DFT results

| Compound | Symmetry | System | Theory | Remark | Result |
|---|---|---|---|---|---|
| gittinsite (ZrCaSi2O7) | - | at 600 K | r2SCAN meta-GGA | - | lattice thermal conductivity (a) 2.2 W/(m K); lattice thermal conductivity (b) 1.6 W/(m K); lattice thermal conductivity (c) 2.3 W/(m K) |
| orthorhombic La2TeO6 | P212121, no. 19 | at 300 K | r2SCAN meta-GGA | - | lattice thermal conductivity (a) 3.0 W/(m K); lattice thermal conductivity (b) 3.0 W/(m K); lattice thermal conductivity (c) 2.8 W/(m K) |
| hexagonal AgSrP | P63/mmc, no. 194 | at 600 K | r2SCAN meta-GGA | - | lattice thermal conductivity 1.7 W/(m K); isotopically pure lattice thermal conductivity 1.7 W/(m K); lattice thermal conductivity in 100 nm grains 1.5 W/(m K); lattice thermal diffusivity 0.98 mm²/s; isochoric heat capacity 1.75 MJ/(m³ K); heat capacity weighted anharmonic linewidth percent of frequency 3.2 |
| 6H-RuBaO3 | - | at 300 K | r2SCAN meta-GGA | metallic, and in good metals electrons carry most of the heat; the lattice part leaves out scattering by electrons, so may be too high | lattice thermal conductivity 2.8 W/(m K); isotopically pure lattice thermal conductivity 2.9 W/(m K); lattice thermal conductivity in 100 nm grains 2.3 W/(m K); lattice thermal diffusivity 1.1 mm²/s; isochoric heat capacity 2.56 MJ/(m³ K); heat capacity weighted anharmonic linewidth percent of frequency 3.2 |
| trigonal MoAl2Sr3O9 | P-3m1, no. 164 | at 600 K | r2SCAN meta-GGA | - | lattice thermal conductivity 4.5 W/(m K); isotopically pure lattice thermal conductivity 4.5 W/(m K); lattice thermal conductivity in 100 nm grains 3.9 W/(m K); lattice thermal diffusivity 1.3 mm²/s; isochoric heat capacity 3.38 MJ/(m³ K); heat capacity weighted anharmonic linewidth percent of frequency 4.4 |
| monoclinic CaPO3 | P21/c, no. 14 | at 300 K | r2SCAN meta-GGA | - | lattice thermal conductivity 4.1 W/(m K); isotopically pure lattice thermal conductivity 4.1 W/(m K); lattice thermal conductivity in 100 nm grains 3.0 W/(m K); lattice thermal diffusivity 2.2 mm²/s; isochoric heat capacity 1.87 MJ/(m³ K); heat capacity weighted anharmonic linewidth percent of frequency 2.3 |
| rhombohedral CaPtB2O6 | R-3, no. 148 | at 600 K | r2SCAN meta-GGA | - | lattice thermal conductivity 7.0 W/(m K); isotopically pure lattice thermal conductivity 7.1 W/(m K); lattice thermal conductivity in 100 nm grains 5.2 W/(m K); lattice thermal diffusivity 2.1 mm²/s; isochoric heat capacity 3.28 MJ/(m³ K); heat capacity weighted anharmonic linewidth percent of frequency 2.2 |
| rhombohedral Al3MnZn2S8 | R-3m, no. 166 | at 600 K | r2SCAN meta-GGA | metallic, and in good metals electrons carry most of the heat; the lattice part leaves out scattering by electrons, so may be too high | lattice thermal conductivity 4.2 W/(m K); isotopically pure lattice thermal conductivity 4.2 W/(m K); lattice thermal conductivity in 100 nm grains 3.0 W/(m K); lattice thermal diffusivity 1.9 mm²/s; isochoric heat capacity 2.22 MJ/(m³ K); heat capacity weighted anharmonic linewidth percent of frequency 3.8 |
| rhombohedral TaInMg2O6 | R3, no. 146 | at 600 K | r2SCAN meta-GGA | - | lattice thermal conductivity (a) 4.0 W/(m K); lattice thermal conductivity (b) 4.0 W/(m K); lattice thermal conductivity (c) 4.2 W/(m K) |
| BiCrSe3 | P21/m | at 300 K | r2SCAN+rVV10 | - | lattice thermal conductivity (a) 5.5 W/(m K); lattice thermal conductivity (b) 7.1 W/(m K); lattice thermal conductivity (c) 0.99 W/(m K) |
| monoclinic Ca4Se3S | P2/c, no. 13 | at 600 K | r2SCAN+rVV10 | - | lattice thermal conductivity (a) 4.5 W/(m K); lattice thermal conductivity (b) 4.4 W/(m K); lattice thermal conductivity (c) 4.7 W/(m K) |
| triclinic Ba3Ge2B6O16 | P-1, no. 2 | at 600 K | r2SCAN meta-GGA | - | lattice thermal conductivity (a) 1.4 W/(m K); lattice thermal conductivity (b) 0.88 W/(m K); lattice thermal conductivity (c) 1.6 W/(m K) |
| YBi2O4Cl | P4/mmm | at 600 K | r2SCAN meta-GGA | - | lattice thermal conductivity 3.6 W/(m K); isotopically pure lattice thermal conductivity 3.6 W/(m K); lattice thermal conductivity in 100 nm grains 3.0 W/(m K); lattice thermal diffusivity 1.5 mm²/s; isochoric heat capacity 2.37 MJ/(m³ K); heat capacity weighted anharmonic linewidth percent of frequency 6.3 |
| Ca3GaAs3 | Pnma | at 600 K | r2SCAN meta-GGA | - | lattice thermal conductivity 1.1 W/(m K); isotopically pure lattice thermal conductivity 1.1 W/(m K); lattice thermal conductivity in 100 nm grains 0.98 W/(m K); lattice thermal diffusivity 0.65 mm²/s; isochoric heat capacity 1.67 MJ/(m³ K); heat capacity weighted anharmonic linewidth percent of frequency 3.4 |
| orthorhombic Ni3Rb2S4 | Fmmm, no. 69 | at 600 K | r2SCAN meta-GGA | - | lattice thermal conductivity (a) 2.1 W/(m K); lattice thermal conductivity (b) 1.9 W/(m K); lattice thermal conductivity (c) 0.31 W/(m K) |
| monoclinic CdAg2SiTeS3 | Cm, no. 8 | at 300 K | r2SCAN meta-GGA | - | lattice thermal conductivity 0.59 W/(m K); isotopically pure lattice thermal conductivity 0.60 W/(m K); lattice thermal conductivity in 100 nm grains 0.47 W/(m K); lattice thermal diffusivity 0.38 mm²/s; isochoric heat capacity 1.56 MJ/(m³ K); heat capacity weighted anharmonic linewidth percent of frequency 6.0 |
| Zn2CoO4 | P4122 | at 300 K | r2SCAN+U | - | lattice thermal conductivity (a) 12 W/(m K); lattice thermal conductivity (b) 12 W/(m K); lattice thermal conductivity (c) 14 W/(m K) |
| orthorhombic RuCaO4 | Pbcn, no. 60 | at 600 K | r2SCAN meta-GGA | - | lattice thermal conductivity 1.5 W/(m K); isotopically pure lattice thermal conductivity 1.5 W/(m K); lattice thermal conductivity in 100 nm grains 1.5 W/(m K); lattice thermal diffusivity 0.53 mm²/s; isochoric heat capacity 2.91 MJ/(m³ K); heat capacity weighted anharmonic linewidth percent of frequency 7.6 |
| BiAlCrO6 | P42nm | at 600 K | r2SCAN meta-GGA | - | lattice thermal conductivity (a) 4.4 W/(m K); lattice thermal conductivity (b) 4.4 W/(m K); lattice thermal conductivity (c) 4.6 W/(m K) |
| TmCrO3 | Pnma | at 600 K | r2SCAN+U | - | lattice thermal conductivity (a) 4.4 W/(m K); lattice thermal conductivity (b) 3.7 W/(m K); lattice thermal conductivity (c) 4.0 W/(m K) |
| trigonal AlSrIO6 | P-31c, no. 163 | at 600 K | r2SCAN meta-GGA | - | lattice thermal conductivity (a) 5.1 W/(m K); lattice thermal conductivity (b) 5.1 W/(m K); lattice thermal conductivity (c) 2.6 W/(m K) |
| MgFeIrO6 | P-31c | at 600 K | r2SCAN+U | metallic, and in good metals electrons carry most of the heat; the lattice part leaves out scattering by electrons, so may be too high | lattice thermal conductivity (a) 2.8 W/(m K); lattice thermal conductivity (b) 2.8 W/(m K); lattice thermal conductivity (c) 2.8 W/(m K) |
| LiFe(PO4)(OH) | P-1 | at 600 K | r2SCAN+U | - | lattice thermal conductivity (a) 3.0 W/(m K); lattice thermal conductivity (b) 3.3 W/(m K); lattice thermal conductivity (c) 2.8 W/(m K) |
| monoclinic ScBiS3 | P21/m, no. 11 | at 600 K | r2SCAN+rVV10 | - | lattice thermal conductivity 1.5 W/(m K); isotopically pure lattice thermal conductivity 1.5 W/(m K); lattice thermal conductivity in 100 nm grains 1.2 W/(m K); lattice thermal diffusivity 0.94 mm²/s; isochoric heat capacity 1.62 MJ/(m³ K); heat capacity weighted anharmonic linewidth percent of frequency 5.2 |
| orthorhombic SnSr2S3F2 | Pnma, no. 62 | at 300 K | r2SCAN meta-GGA | - | lattice thermal conductivity (a) 2.6 W/(m K); lattice thermal conductivity (b) 1.7 W/(m K); lattice thermal conductivity (c) 1.9 W/(m K) |
| monoclinic Tb4N2Se3 | C2/m, no. 12 | at 300 K | r2SCAN meta-GGA | - | lattice thermal conductivity 5.0 W/(m K); isotopically pure lattice thermal conductivity 5.0 W/(m K); lattice thermal conductivity in 100 nm grains 3.3 W/(m K); lattice thermal diffusivity 3.1 mm²/s; isochoric heat capacity 1.60 MJ/(m³ K); heat capacity weighted anharmonic linewidth percent of frequency 0.90 |
| monoclinic Ti2CuO5 | C2/c, no. 15 | at 600 K | r2SCAN meta-GGA | - | lattice thermal conductivity (a) 3.0 W/(m K); lattice thermal conductivity (b) 3.0 W/(m K); lattice thermal conductivity (c) 3.9 W/(m K) |
| monoclinic Ga2TeS2 | Cc, no. 9 | at 600 K | r2SCAN+rVV10 | - | lattice thermal conductivity 2.0 W/(m K); isotopically pure lattice thermal conductivity 2.0 W/(m K); lattice thermal conductivity in 100 nm grains 1.3 W/(m K); lattice thermal diffusivity 1.2 mm²/s; isochoric heat capacity 1.60 MJ/(m³ K); heat capacity weighted anharmonic linewidth percent of frequency 4.0 |
| orthorhombic Ba2OBr2 | Ibam, no. 72 | at 300 K | r2SCAN+rVV10 | - | lattice thermal conductivity 1.2 W/(m K); isotopically pure lattice thermal conductivity 1.2 W/(m K); lattice thermal conductivity in 100 nm grains 0.98 W/(m K); lattice thermal diffusivity 0.92 mm²/s; isochoric heat capacity 1.27 MJ/(m³ K); heat capacity weighted anharmonic linewidth percent of frequency 3.4 |
| beta-ReCl4 | - | at 300 K | r2SCAN+rVV10 | - | lattice thermal conductivity (a) 2.0 W/(m K); lattice thermal conductivity (b) 0.48 W/(m K); lattice thermal conductivity (c) 0.60 W/(m K) |
| trigonal AgAsSeO6 | P312, no. 149 | at 300 K | r2SCAN meta-GGA | - | lattice thermal conductivity 5.9 W/(m K); isotopically pure lattice thermal conductivity 6.0 W/(m K); lattice thermal conductivity in 100 nm grains 5.1 W/(m K); lattice thermal diffusivity 2.4 mm²/s; isochoric heat capacity 2.46 MJ/(m³ K); heat capacity weighted anharmonic linewidth percent of frequency 1.5 |
| Ca2SnO2S2 | C2/m | at 600 K | r2SCAN meta-GGA | - | lattice thermal conductivity (a) 1.8 W/(m K); lattice thermal conductivity (b) 2.4 W/(m K); lattice thermal conductivity (c) 1.7 W/(m K) |